GGA-PBEsol predicts that RbNaZn₂Bi₂ (P3̄m1, #164) has a formation enthalpy of -0.21 eV per atom.

rigid-ion Morse (force field) predicts that rock-salt BaO (Fm-3m) (-0.5% biaxial strain in the (001) plane) has a min. optical phonon freq. at Γ (imag. as negative) of 268.5 cm⁻¹.

DD-r2SCANH gives ZrSe₂I₂ (C2/m, #12) (-1% biaxial strain in the (001) plane) a computed Eg (direct) of 2.357 eV.

HSE gives Y₃GaSe₂ (Immm, #71) (+1% biaxial strain in the (001) plane) a computed bandgap of 0.00 eV.